Calculated properties

| formula | symmetry | case | functional | remark | formation energy from the elements [eV/atom] |
|---|---|---|---|---|---|
| HfGeO4 | Cmmm | - | LDA | doubtful: it includes the strain energy of another functional's geometry | -3.0 |
| ordered MoSe0.25Te1.75 | P3m1 | - | r2SCAN | doubtful: it includes the strain energy of another functional's geometry | -0.4 |
| TiHf2Pb3O9 | P4/mmm | - | MACE-MPA-0 (machine-learned potential) | - | -2.6 |
| ordered Hg0.2Zn0.8S | R3m | - | PBEsol | - | -0.7 |
| MAX-phase Nb2CGa | - | - | PBEsol | - | -0.6 |
| HfTaNb2N4 | P-6m2 | P-6m2 order with 20% unlike pairs | PBE | - | -1.2 |
| ordered AlP0.2As0.8 | R3m | - | r2SCAN | - | -0.7 |
| Ga2TaSc | Pmmm | - | SCAN | doubtful: it includes the strain energy of another functional's geometry | -0.4 |